Computed values

compound	system	functional	remark	ΔEel for the reaction [eV]	ΔG_rxn (200 °C, each gas at 1 bar) [eV]	ΔG_rxn (300 °C, each gas at 1 bar) [eV]	ΔG_rxn (400 °C, each gas at 1 bar) [eV]
reaction Ru(PhEt)(chd)(g) + 5 CH3CH(CH3)OH(g) → Ru(s) + 5 CH3C(CH3)O(g) + 7 C2H4(g)	PhEt: ethylbenzene, chd: 1,3-cyclohexadiene	r²SCAN+rVV10//rev-vdW-DF2	this method missed its lab check, putting depositions too far uphill	5.93	-0.17	-1.28	-2.38
reaction MoHCp(CO)3(g) + 5/2 HCHO(g) → Mo(s) + 5/2 C2H2(g) + 11/2 CO(g) + 3 H2(g)	-	RPBE//rev-vdW-DF2	this method missed its lab check, putting depositions too far uphill	8.18	2.22	1.15	0.07
reaction Rh(CH2CHCH2)3(g) + 3/2 CH3OH(g) → Rh(s) + 3/2 HCHO(g) + 9/2 C2H2(g) + 9/2 H2(g)	-	RPBE//rev-vdW-DF2	this method missed its lab check, putting depositions too far uphill	10.54	3.70	2.56	1.40
reaction NiCp(NO)(g) + Si2H6(g) → NiSi2(s) + CpH(g) + 5/2 H2(g) + NO(g)	-	RPBE//rev-vdW-DF2	this method missed its lab check, putting depositions too far uphill	-0.08	-1.52	-1.79	-2.08